Computed values

[r²SCAN] Zn3Ta2N3 (R-3m), (10-11) surface: work function = 4.30 eV
[r²SCAN] HfTaCo (P4/mbm), (310) surface, no spin: work function = 4.00 eV
[r²SCAN] Cu6Be6Zn (I4/mmm), (001) surface: work function = 4.20 eV
[r²SCAN] (110)-oriented Ir₃Ga₃Ge₄ surface (Im-3m, No. 229): work function = 4.48 eV